decomposition of adsorbed CCCCC to adsorbed CCC and adsorbed C2 on the Rh(211) surface was studied in r2SCAN+rVV10//rev-vdW-DF2 (remark: the same calculation in rev-vdW-DF2 missed its lab check; the slab's lower magnetic state isn't used), where its reaction barrier measured from the adsorbed reactant equals 1.02 eV.
Within LDA, polar orthorhombic (Pca21) ZrO2 with Mn on 6.25% of the cation sites and compensating vacancies on 3.12% of the O sites (stress-free, one quasi-random Zr30Mn2O62 cell) (remark: not checked against measurements) is found to have a cell parameter a of 5.199 Å, a lattice parameter b of 5.009 Å and a c of 5.055 Å.
Re_Ru in a-Ru50Ta50 (average over sites) was studied in RPBE on r2SCAN geometries (remark: the same calculation in r2SCAN missed its lab check; a learned potential made the glass; only 2 sites gave a value; sites were chosen for an easy hop of the host's atom), where its ΔEa vs Ru self-diffusion, vacancy hop (barrier difference − binding) equals 0.20 eV.
the gas-phase reaction Lu(NEtMe)3 → Lu(NEtMe)2 + NEtMe was studied in CCSD(T)//PBE0-D3(BJ) (remark: not checked against measurements), where its BDE at 298 K equals 354.3 kJ mol⁻¹.
Within HISS + one-dimensional multiphonon theory with HSE06 coupling, Nb substituting for Hf next to an O monovacancy in monoclinic HfO2 (O site with Hf coordination number 3 and average bond distance 2.08 Å, supercell moment 0 μB for charge +3, 1 μB for charge +2) (remark: the pair isn't bound at some charges; from an extrapolated curve; other routes probably dominate; such values missed their lab check badly, and real capture can be far faster) is found to have a σn (direct multiphonon, 300 K, q = +3) of 7.1e-21 cm².
W(CH3)4 adsorbed on Si-terminated tetragonal WSi2(112) was studied in RPBE//rev-vdW-DF2 (remark: the same calculation in rev-vdW-DF2 missed its lab check; some starts fell apart, so it may be short-lived), where its reaction energy of formation from solid tungsten, gaseous CH4 and gaseous H2 equals 4.86 eV.
the orthorhombic ZrSi2(001) surface [#63] (axes: 3.7 × 14.8 × 3.7 Å) was studied in rev-vdW-DF2 (remark: not checked against measurements), where its E_surf equals 1.66 J m-2.
Within HSE06-D3//r2SCAN+rVV10, TiCl4 on a hydroxylated hexagonal La2O3(0001) slab with 10.0 surface OH per nm² (molecular adsorbate, areal density 0.83 nm⁻²) (remark: not checked against measurements; one of several forms of this termination; the surface is metastable, as it has a lower form; a bond of the surface opens) is found to have an Ead (negative values indicate attraction to the surface) of -4.01 eV.